Computed values

YPtGe (space group #44) was studied in DFT (r2SCAN), where its ρλ product along the least favorable axis equals 53.5 ×10⁻¹⁶ Ω m². Ba2MnPt4Ga3 (space group #115) was studied in DFT (r2SCAN), where its ρλ product along the least favorable axis equals 27.6 ×10⁻¹⁶ Ω m². HfZr4O (space group C2/c) was studied in DFT (r2SCAN), where its ρλ product along the least favorable axis equals 41.7 ×10⁻¹⁶ Ω m². Within DFT (r2SCAN), YFe2SiC (space group Cmcm) is found to have a ρλ product along the least favorable axis of 41.0 ×10⁻¹⁶ Ω m².